Ta2Nb3Mo3 (Immm)
functional: r2SCAN
minimum Ta–Mo interatomic distance: 2.72 Å
minimum Nb–Mo interatomic distance: 2.74 Å

As4 S7 Sn1 (P2_1/m, no. 11)
functional: r2SCAN+rVV10
CBM effective mass: 0.32 m₀